We ran optB86b-vdW on Au1 Ca1 Sr2(010) (Pnma, no. 62) (t_film = 20.6 Å) (remark: doubtful: it includes the strain energy of another functional's geometry) and found that its surface energy is 0.5 J/m².

When Ti1 Zn6(0001) (R-3m, no. 166) (t_film = 20.7 Å) is calculated with HSE06 hybrid DFT (remark: doubtful: it includes the strain energy of another functional's geometry), the surface energy is 1.1 J/m².

When the (100) surface of CaZrV2O8 (I-4m2) (10.5 Å film) is calculated with SG4 (remark: doubtful: it includes the strain energy of another functional's geometry), the surface energy is 0.4 J/m².

When Al1 Ca1 Pt1(10-10) (P-62m, no. 189) (t_film = 11.8 Å) is calculated with DFT (PBEsol), the surface energy is 1.1 J/m².

When Ag1 In5(110) (P4/mmm, no. 123) (t_film = 6.9 Å) is calculated with r2SCAN meta-GGA, the surface energy is 0.4 J/m².

When CaF2-type NiSi2(311) (t_film = 14.6 Å) is calculated with r2SCAN meta-GGA, the surface energy is 1.4 J/m².

We ran r2SCAN+SOC on the (100) surface of CsRbBr2F2 (I4mm) (8.3 Å film) (remark: doubtful: it includes the strain energy of another functional's geometry) and found that its surface energy is 0.3 J/m².

We ran r2SCAN meta-GGA on Ag1 Ga2 La1 Rh1(100) (P4/nmm, no. 129) (t_film = 8.6 Å) and found that its surface energy is 1.2 J/m².

We ran DFT (PBEsol) on the (101) surface of rutile VO2 (P42/mnm) (9.5 Å film) and found that its surface energy is 1.0 J/m².

When Au1 Ni1 Y1(001) (P2_1/c, no. 14) (t_film = 10.3 Å) is calculated with DFT (PBEsol), the surface energy is 1.6 J/m².

When Co2 Ga8 Mn1(110) (Cmmm, no. 65) (t_film = 19.2 Å) is calculated with HSE06 hybrid DFT (remark: doubtful: it includes the strain energy of another functional's geometry), the surface energy is 1.1 J/m².

When Ag3 Br1 I2(010) (Imm2, no. 44) (t_film = 20.2 Å) is calculated with r2SCAN meta-GGA, the surface energy is 0.1 J/m².

We ran PET-MAD-S 1.6 (machine-learned potential) on Ru6 V5 Zn1(010) (Cmmm, no. 65) (t_film = 6.3 Å) and found that its surface energy is 2.8 J/m².

When O3 Re1 Sr1(100) (C2/m, no. 12) (t_film = 12.3 Å) is calculated with MACE-MPA-0 (machine-learned potential), the surface energy is 0.5 J/m².

We ran DFT (PBEsol) on Ba1 F1 Ga1 Sb1(100) (P4/nmm, no. 129) (t_film = 9.6 Å) and found that its surface energy is 0.4 J/m².

We ran OFR2 on C1 O5 Ti4(100) (C2/m, no. 12) (t_film = 6.1 Å) (remark: doubtful: it includes the strain energy of another functional's geometry) and found that its surface energy is 0.8 J/m².

When the (110) surface of LiTaCoAl (F-43m) (16.6 Å film) is calculated with r2SCAN meta-GGA, the surface energy is 2.4 J/m².

When Pt1 Se1 Te1(010) (C2/m, no. 12) (t_film = 4.0 Å) is calculated with HSE06 hybrid DFT (remark: doubtful: it includes the strain energy of another functional's geometry), the surface energy is 0.5 J/m².

We ran HSE06 hybrid DFT on Ca3 Ga3 Ge2 Pd1(10-10) (P-62m, no. 189) (t_film = 6.0 Å) (remark: doubtful: it includes the strain energy of another functional's geometry) and found that its surface energy is 1.1 J/m².

When In1 Pt5(010) (Cmmm, no. 65) (t_film = 17.9 Å) is calculated with HSE06 hybrid DFT (remark: doubtful: it includes the strain energy of another functional's geometry), the surface energy is 1.9 J/m².

When L21 MgNi2Sb(110) (t_film = 4.3 Å) is calculated with r2SCAN+rVV10, the surface energy is 1.0 J/m².

We ran r2SCAN meta-GGA on Ga1 Ru2 Sc4 Zn1(11-20) (R-3m, no. 166) (t_film = 9.1 Å) and found that its surface energy is 1.5 J/m².

We ran DFT (PBEsol) on the (001) surface of CaMgGe (Pnma) (12.4 Å film) and found that its surface energy is 0.9 J/m².

We ran MACE-MPA-0+D3(BJ) (machine-learned potential) on In3 Ru1(100) (P4_2/mnm, no. 136) (t_film = 10.5 Å) and found that its surface energy is 1.6 J/m².

When Cu1 Ge1 O3(010) (P2_1/c, no. 14) (t_film = 13.5 Å) is calculated with DFT (PBEsol) (remark: doubtful: two programs disagree under PBEsol), the surface energy is 1.1 J/m².

We ran PET-OMat-S (machine-learned potential) on the (001) surface of TaAuAl (P4/nmm) (8.7 Å film) and found that its surface energy is 0.8 J/m².

We ran SevenNet-l3i5 (machine-learned potential) on Au2 Ni1 Zn2(001) (C2/m, no. 12) (t_film = 15.9 Å) and found that its surface energy is 0.8 J/m².

When Co1 Ge4 Pt1(11-20) (R-3m, no. 166) (t_film = 8.1 Å) is calculated with r2SCAN+rVV10, the surface energy is 1.3 J/m².

We ran DFT-LDA on In2 Ir3 V1(110) (P4/mmm, no. 123) (t_film = 8.2 Å) (remark: doubtful: it includes the strain energy of another functional's geometry) and found that its surface energy is 2.0 J/m².

When Cu2 Y3 Zn4(001) (C2/m, no. 12) (t_film = 22.7 Å) is calculated with HSE06 hybrid DFT (remark: doubtful: it includes the strain energy of another functional's geometry), the surface energy is 1.0 J/m².

We ran r2SCAN meta-GGA on the (010) surface of TeO2 (Fdd2) (13.2 Å film) and found that its surface energy is 0.5 J/m².

When B1 S2 Se3 Y6(010) (C2/m, no. 12) (t_film = 11.7 Å) is calculated with r2SCAN meta-GGA, the surface energy is 1.0 J/m².